Compound, Space group, System, Functional, Result
monoclinic SnHg3Se3Te, "Pm, #6", -, rev-vdW-DF2, mean distance from the Hg site to its 3 nearest neighbours 2.690 Å
Bi3SbTe6, -, "nanosheet, +0.5% uniaxial strain along a shortest lattice vector", GGA-PBEsol, calculated band gap 0.80 eV
Cu3Au-type PtNi3, -, -, GGA-PBEsol, density of states within about 0.2 eV of the Fermi level 1.646 states/eV per atom; mean Fermi velocity 2.531 10⁵ m/s; spin polarisation near the Fermi level -67.45 %; largest spin moment on one atom 0.762 μB
K4ZnP2, R-3m, -0.5% biaxial strain in the (0001) plane, GGA-PBE, strain normal to the (0001) plane 0.178 %